Computed values

[RPBE//rev-vdW-DF2] the reaction Ru(hfac)2(CO)2* + O* → Ru(hfac)2(CO)* + CO2* on Ru(0001), hfac: hexafluoroacetylacetonate (remark: a lower path, on which other bonds change too, may exist): energy barrier measured from the isolated adsorbed reactants = 1.18 eV
[rev-vdW-DF2] NH3_ads + F_ads → NH2_ads + HF_ads on the Al-terminated D023-ZrAl3(110) surface (remark: this method missed its lab check; a lower minimum lies just before the saddle): energy barrier measured from the isolated adsorbed reactants = 1.60 eV
[RPBE//rev-vdW-DF2] reaction RuCl2(CO)3* + H* → RuCl(CO)3* + HCl* on Ru/Si-terminated CsCl-type RuSi(110) precovered with 10.3 H per nm², 0.97 nm² of surface per periodic cell (remark: an adsorbed state may be short-lived): energy barrier measured from the isolated adsorbed reactants = 1.08 eV
[rev-vdW-DF2] surface step AlH(CH3)2Cl* + Cu* → Al(CH3)2Cl* + CuH* on the Al/Cu-terminated (001) surface of η2-CuAl, indexed with axes b < c < a (remark: this method missed its lab check; the saddle is only one stage's, and another may be higher; DFT didn't follow the whole path): energy barrier measured from the isolated adsorbed reactants = 0.52 eV
[RPBE//rev-vdW-DF2] the reaction Ir(CH2CHCH2)(CO)3* + O* → Ir(CH2CCH2)(CO)3* + OH* on Ir(211) precovered with 7.7 O per nm², 1.82 nm² cell (remark: an adsorbed state may be short-lived; it may split as it lands; the barrier may be too high, as the path starts above the reactants' lowest state): energy barrier measured from the isolated adsorbed reactants = 2.60 eV
[r2SCAN+rVV10//rev-vdW-DF2] reaction of adsorbed Ni(tmeda)Cl2 with adsorbed AlI3 to give adsorbed Ni(tmeda)Cl and adsorbed AlClI3 on Al-terminated NiAl(100), tmeda: tetramethylethylenediamine (remark: the same calculation in rev-vdW-DF2 missed its lab check; the barrier may be far too high, as the path may not begin at the reactant's lowest pose; only an estimate, as no saddle converged; further bonds break past the saddle): energy barrier measured from the isolated adsorbed reactants = 0.49 eV
[optB88-vdW//rev-vdW-DF2] the reaction Rh(CH2CHCH2)(CO)2* + O* → Rh(CH2CHCH)(CO)2* + OH* on Rh(211) precovered with 7.5 O per nm², 1.07 nm² cell (remark: the same calculation in rev-vdW-DF2 missed its lab check on clean surfaces' barriers; the layer rearranges into a higher form than its reference, and a lower one may exist): energy barrier measured from the isolated adsorbed reactants = 1.11 eV
[r2SCAN+rVV10//rev-vdW-DF2] Langmuir–Hinshelwood step Si2H6* + Br* → SiH3SiH2* + HBr* on Br-precovered (7.4 Br per nm²), Si-terminated Mo3Si(110), 1.35 nm² of surface per periodic cell (remark: the same calculation in rev-vdW-DF2 missed its lab check on clean surfaces' barriers; the layer rearranges into a higher form than its reference, and a lower one may exist; the barrier may be too low, as DFT didn't follow the whole path): energy barrier measured from the isolated adsorbed reactants = 1.46 eV
[RPBE//rev-vdW-DF2] *CCHCHCHO + *O → *CCHCHCO + *OH on Pt(111): energy barrier measured from the isolated adsorbed reactants = 0.97 eV
[rev-vdW-DF2] the reaction Si3H8* + F* → SiH3SiH2SiH2* + HF* on Si-terminated TaSi2(10-12) precovered with 15.7 F per nm², 1.53 nm² cell (remark: this method missed its lab check on clean surfaces' barriers; the surface itself rearranges; the layer rearranges into a lower form than its reference; an adsorbed state may be short-lived; it may split as it lands; the layer rearranges into a higher form than its reference, and a lower one may exist; the layer has a lower arrangement that the search missed; the barrier may be far too high, as the path may not begin at the reactant's lowest pose; the search may have missed a lower arrangement of the layer; may include a further rebuilding of the surface): energy barrier measured from the isolated adsorbed reactants = 3.45 eV
[r2SCAN+rVV10//rev-vdW-DF2] the reaction MoCl5* + Si* → MoCl4* + SiCl* on Mo(321) precovered with 5.4 Si per nm², 1.11 nm² cell (remark: the same calculation in rev-vdW-DF2 missed its lab check on clean surfaces' barriers; an adsorbed state may be short-lived; it may split as it lands; a lower minimum lies just before the saddle; the top lies below the separated reactants or products): energy barrier measured from the isolated adsorbed reactants = -0.11 eV
[rev-vdW-DF2] the reaction CuI* + Al* → AlI* + Cu* on Al-terminated θ-CuAl2(001) precovered with 15.7 Al per nm², 1.46 nm² cell (remark: this method missed its lab check on clean surfaces' barriers; the surface itself rearranges; it may split as it lands; the barrier may be too low, as DFT didn't follow the whole path; DFT didn't follow the whole path): energy barrier measured from the isolated adsorbed reactants = 0.37 eV
[rev-vdW-DF2] reaction Mo((CH3)3CNH)((CH3)3CN)N* + H* → Mo((CH3)3CN)N* + (CH3)3CNH2* on Mo/N-terminated β-Mo2N(001) (remark: this method missed its lab check; the barrier may be far too high, as the path may not begin at the reactant's lowest pose; only an estimate, as no saddle converged): energy barrier measured from the isolated adsorbed reactants = 1.96 eV
[optB88-vdW//rev-vdW-DF2] surface reaction AlH(CH3)2Cl(ads) + RuCl3(ads) → Ru(CH3)Cl3(ads) + AlH(CH3)Cl(ads) on Al/Ru-terminated RuAl(110) (remark: the same calculation in rev-vdW-DF2 missed its lab check; only an estimate, as no saddle converged): energy barrier measured from the isolated adsorbed reactants = 0.35 eV
[r2SCAN+rVV10//rev-vdW-DF2] adsorbed Ti(CH3)Cl3 + adsorbed H → adsorbed Ti(CH3)Cl2 + adsorbed HCl on Al-terminated Al3Ti(110) (remark: the same calculation in rev-vdW-DF2 missed its lab check; may include the slab's own magnetism; DFT didn't follow the whole path): energy barrier measured from the isolated adsorbed reactants = 1.90 eV
[optB88-vdW//rev-vdW-DF2] reaction Hf(N(CH3)2)4* + H* → Hf(N(CH3)2)3* + HN(CH3)2* on Hf/N-terminated HfN(100) (remark: the same calculation in rev-vdW-DF2 missed its lab check; the saddle is only one stage's, and another may be higher; a lower minimum lies just before the saddle; DFT didn't follow the whole path): energy barrier measured from the isolated adsorbed reactants = 1.76 eV
[r2SCAN+rVV10//rev-vdW-DF2] reaction Co(tmeda)Cl2* + BH2* → Co(tmeda)Cl* + BH2Cl* on Co(0001), tmeda: tetramethylethylenediamine (remark: the same calculation in rev-vdW-DF2 missed its lab check; a bond is so stretched that an adsorbate may be little more than its pieces; its magnetic state may differ from rev-vdW-DF2's; the barrier may be far too high, as the path may not begin at the reactant's lowest pose; the path's real top is probably higher; only an estimate, as no saddle converged; further bonds break past the saddle): energy barrier measured from the isolated adsorbed reactants = 1.74 eV
[RPBE//rev-vdW-DF2] reaction Pt(CH3)3(Cp)* + H* → Pt(CH3)2(Cp)* + CH4* on Si-terminated PtSi(011) (axes b < a < c) precovered with 2.5 H per nm², 1.58 nm² of surface per periodic cell: energy barrier measured from the isolated adsorbed reactants = 1.07 eV, coverage-induced shift of the transition-state energy from its clean-surface value, both relative to the gas phase = 0.05 eV
[optB88-vdW//rev-vdW-DF2] *NiHCl + *H → *NiCl + *H2 on Ni(111) (remark: the same calculation in rev-vdW-DF2 missed its lab check): energy barrier measured from the isolated adsorbed reactants = 1.08 eV
[optB88-vdW//rev-vdW-DF2] reaction H2* + O* → OH* + H* on Si-terminated Mo5Si3(110) (remark: the same calculation in rev-vdW-DF2 missed its lab check; DFT didn't follow the whole path): energy barrier measured from the isolated adsorbed reactants = 0.99 eV
[rev-vdW-DF2] reaction Ni(Cp)* + H* → Ni* + CpH* on Ni/Si-terminated NiSi(010) (axes b < a < c) (remark: this method missed its lab check; the surface itself rearranges; the saddle is only one stage's, and another may be higher; DFT didn't follow the whole path): energy barrier measured from the isolated adsorbed reactants = 0.87 eV
[optB88-vdW//rev-vdW-DF2] step in which adsorbed H2O and adsorbed I react to give adsorbed HI and adsorbed OH on Si/Ti-terminated Ti5Si3(0001) (remark: the same calculation in rev-vdW-DF2 missed its lab check; the program warned about an electronic state; only an estimate, as no saddle converged): energy barrier measured from the isolated adsorbed reactants = 1.39 eV
[optB88-vdW//rev-vdW-DF2] reaction ZrCpCl3* + H* → ZrCl3* + CpH* on Si-terminated ZrSi2(021) (axes c < a < b) (remark: the same calculation in rev-vdW-DF2 missed its lab check; the saddle is only one stage's, and another may be higher; DFT didn't follow the whole path): energy barrier measured from the isolated adsorbed reactants = 2.20 eV
[RPBE//rev-vdW-DF2] surface reaction of acac ligands with adsorbed H2O2 to adsorbed Hacac and OOH on Cu(111), Hacac: acetylacetone (enol), acac: acetylacetonate (remark: a lower minimum lies just before the saddle): energy barrier measured from the isolated adsorbed reactants = 0.03 eV